Calculated properties

formula & space group & case & functional & remark & energy of cleavage [J m⁻²] \\
\hline
TaMo2S5Se & Cm & sheet, 2 layers & PBE+D3(BJ) & - & 0.62 \\
GaIn$_5$Se$_6$ & Cm & isolated sheet, 1 layer & PBE+D3(BJ) & - & 0.30 \\
ordered SnS$_{1.25}$Se$_{0.75}$ & P3m1 & isolated sheet, 1 layer & PBE+D3(BJ) & - & 0.35 \\
BiSbTe$_3$ & Cm & isolated sheet, 1 layer & SevenNet-0+D3(BJ) (machine-learned potential) & - & 0.42 \\
WSTe & R3m & isolated sheet, 4 layers & PBE+D3(BJ) & - & 0.87 \\
SnSSe & P3m1 & isolated sheet, 3 layers & DFT-LDA & - & 0.19 \\
SnTiS$_3$Se & Pm & isolated sheet, 1 layer & PBE+D3(BJ) & - & 0.39 \\
WSSe & Pm & sheet, 1 layer & SevenNet-l3i5+D3(BJ) (machine-learned potential) & - & 0.54 \\
ordered GeSe$_{0.5}$Te$_{0.5}$ & P2$_1$/m & isolated sheet, 2 layers & rev-vdW-DF2 & doubtful: the cells may differ in a second way, such as a distortion that only some of them made, so their differences needn't come from the stated change & 0.49 \\
FeSe & P4/nmm & isolated sheet, 3 layers & DFT-LDA & doubtful & 0.39 \\
InS & P6$_3$/mmc & isolated sheet, 2 layers & MACE-MPA-0+D3(BJ) (machine-learned potential) & - & 0.33 \\
BiSbS$_2$I$_2$ & Pmn2$_1$ & isolated sheet, 1 layer & PBE+D3 & - & 0.40 \\